Calculated properties

According to r2SCAN meta-GGA, Cu₂PdGe in I-4m2 has a main component V_zz of the EFG tensor at Pd of 1.23 ×10²¹ V/m², an asymmetry parameter η of the Pd EFG tensor of 0.01, a magnitude of the Pd quadrupole coupling constant of 19.6 MHz, a highest Pd NQR frequency of 5.88 MHz, a main component V_zz of the EFG tensor at Ge of -1.34 ×10²¹ V/m² and an asymmetry parameter η of the Ge EFG tensor of 0.01.